Computed values

transition-state theory on HSE06-D3(BJ)//r²SCAN+rVV10 gives the reaction N-H* + Ru(PhEt)(Et-chd) → N-Ru(Et-chd)(PhEt·H)* (Ru(PhEt)(Et-chd) = (1-ethyl-1,4-cyclohexadiene)(ethylbenzene)ruthenium) at a full inhibitor layer of acetylacetone (enol) (bound by Hacac + NH2* → C5H7O2* + NH3; 3.4 per nm²), less one molecule per cell, on amorphous Si3N4 with 4.3 NH2 and 4.3 NH per nm² (1.16 nm² cell, gas at 10 Pa) (remark: not checked against measurements; a higher saddle may lie on the way; its edge-sharing tetrahedra may be unusually reactive; one patch of a glass that a learned potential made; the product can fall back, so it assumes a further step that takes 1 s; the slab has a lower form; with estimated vibrations) a lg(r_net / s⁻¹) per site, competing pathways excluded, T = 150 °C of -40.8, a lg(r_net / s⁻¹) per site, competing pathways excluded, T = 250 °C of -36.0 and a lg(r_net / s⁻¹) per site, competing pathways excluded, T = 350 °C of -32.7. transition-state theory on rev-vdW-DF2//r²SCAN+rVV10 gives the reaction AlEt3 → AlEt2* + Et* (AlEt3 = triethylaluminium) on bare (110) face of tungsten (1.13 nm² cell, gas at 10 Pa) (remark: this method missed its lab check on sticking probabilities; a lower path may exist; a lower, reacted state exists; the saddle may be that of another motion) a lg(r_net / s⁻¹) per site, competing pathways excluded, T = 150 °C of 4.4, a lg(r_net / s⁻¹) per site, competing pathways excluded, T = 250 °C of 4.3, a lg(r_net / s⁻¹) per site, competing pathways excluded, T = 350 °C of 4.3 and a lg(r_net / s⁻¹) per site, competing pathways excluded, T = 450 °C of 4.0.